DFT results

- α-cristobalite SiO2(101) with 4.9 single silanols per nm², band of the umbrella of CH3 bonded to Si (3 modes per cell) at the reacting site before the step O-SiMe3* + [AlMe2(OiPr)]2 → O-Al2Me3(OiPr)2* + SiMe4 (earlier: SiMe3(NMe2) binds at O-H and loses NMe2 as HNMe2), 1.6 nm² cell: r2SCAN+rVV10 (remark: not checked against measurements) infrared intensity (per cell, field normal to the surface) 19 km/mol